Calculated properties

r2SCAN predicts that Ti3SiGe4 (Amm2) (on the lattice of Sn3SiGe4) (remark: without LO-TO splitting) has a maximum zone-center phonon frequency (no LO-TO splitting) of 326 cm^-1.

PET-OMat-S (machine-learned potential) gives Al₂GaPdSr₂ (P6̄m2) an enthalpy of formation of -0.48 eV per atom.

LDA predicts that AgGaIn (Ima2) has an enthalpy of formation of -0.01 eV per atom.

r2SCAN+D3(BJ) gives NbWMoS6 (Cm) an average bond length from W to its 6 closest atoms of 2.405 Å and an average bond length from Nb to its 6 closest atoms of 2.452 Å.

optB88-vdW predicts that GeO₈Sn₃ (R3̄) has a calculated band gap E_g of 0.25 eV.

PBEsol gives Cu₃LaLuSc (I4/mmm) a D(E) averaged from about 0.4 eV below to about 0.4 eV above E_F of 0.803 states/eV per atom.

OFR2 predicts that B₆HfZr₂ (P6/mmm) has a D(E) averaged from about 0.2 eV below to about 0.2 eV above E_F of 0.099 states/eV per atom.

r2SCAN predicts that Ag₂Li₂P₂Sr (R3̄m) has a harmonic mean of the directional hole effective masses of 0.303 m₀.

r2SCAN predicts that BiHf₄Ir₄Sb₃ (P4̄3m) has a density of 13.48 g cm⁻³, an average nearest-neighbor distance ⟨d_NN⟩ of 2.728 Å, an a-axis length of 6.328 Å, an average bond length from Sb to its 4 closest atoms of 2.729 Å and an average bond length from Bi to its 4 closest atoms of 2.776 Å.

LDA gives CrB-type ScSi (Cmcm) (ε_[010] = -3%, uniaxial) a calculated band gap E_g of 0.00 eV. When unstrained ScSi (Cmcm) is measured, the band gap is 0 eV (metallic, no gap).

r2SCAN predicts that Ag₈Au₂InSb (C2/m) (under 10 GPa) (remark: doubtful) has a D(E) averaged from about 0.4 eV below to about 0.4 eV above E_F of 0.222 states/eV per atom.

MS2 predicts that CdMgS2 (P4/mmm) has a calculated band gap E_g of 0.60 eV.